Computed values

According to r2SCAN meta-GGA, Sr3Tm2Si5 (P2_1/m) (remark: 4f moments left out; the magnetic order is undecided) has a net spin moment of 0.03 μ_B/atom.
According to r2SCAN meta-GGA, BaCu4N2 (P-1) has a net spin moment of 0.00 μ_B/atom.
At the r²SCAN+rVV10 level, HfP (P63/mmc) shows a net spin moment of 0.00 μ_B/atom.
According to r²SCAN+rVV10, MgAu2S2 (P3121) has a net spin moment of 0.00 μ_B/atom.
According to r²SCAN+U, NaMnVF7 (Cc) (remark: the magnetic order is undecided) has a net spin moment of 0.00 μ_B/atom.
At the r2SCAN meta-GGA level, CrCoP (P-62m) shows a net spin moment of 0.00 μ_B/atom.
At the r2SCAN meta-GGA level, MgZnMo2N4 (R3m) shows a net spin moment of 0.00 μ_B/atom.
According to r²SCAN+rVV10, ScPS4 (C2/c) has a net spin moment of 0.00 μ_B/atom.
At the r2SCAN meta-GGA level, Cs4RbAu5 (I4/m) shows a net spin moment of 0.00 μ_B/atom.
According to r2SCAN meta-GGA, BiGaO3 (Pcca) has a net spin moment of 0.00 μ_B/atom.
According to r²SCAN+U, TiNb2O4 (P1) has a net spin moment of 0.00 μ_B/atom.
According to DFT (PBEsol), Cr2FeP3 (Pnma) (remark: the magnetic order is undecided) has a net spin moment of 0.00 μ_B/atom.
At the r²SCAN+rVV10 level, AuNbSbTe4 (Cmc2_1) shows a net spin moment of 0.00 μ_B/atom.
According to r2SCAN meta-GGA, BeMnF6 (P21/m) has a net spin moment of 0.00 μ_B/atom.
At the r²SCAN+U level, Nd2Cu3O6 (C2/m) (remark: 4f moments left out) shows a net spin moment of 0.00 μ_B/atom.
According to r2SCAN meta-GGA, CaSiO3 (R-3) has a net spin moment of 0.00 μ_B/atom.
At the r²SCAN+rVV10 level, HfSi2N4 (R-3) shows a net spin moment of 0.00 μ_B/atom.
According to r²SCAN+rVV10, ZrTaV2Se6 (P3) (remark: the magnetic order is undecided) has a net spin moment of 0.02 μ_B/atom.
According to r2SCAN meta-GGA, (NH4)5KTa6Cl20 (Cm) has a net spin moment of 0.00 μ_B/atom.
According to r2SCAN meta-GGA, Cr2Cu5Ga3 (P21/m) has a net spin moment of 0.00 μ_B/atom.
At the r²SCAN+U level, Cs3NiF7 (P4/mbm) shows a net spin moment of 0.00 μ_B/atom.
According to r2SCAN meta-GGA, Be6AsP3 (I4_1md) has a net spin moment of 0.00 μ_B/atom.
According to r²SCAN+U, BiMnO3 (Pc) has a net spin moment of 0.80 μ_B/atom. When BiMnO3 (perovskite) is measured, the saturation moment per atom is 0.72 μB.
According to r2SCAN meta-GGA, YRuVO6 (Pmna) has a net spin moment of 0.00 μ_B/atom.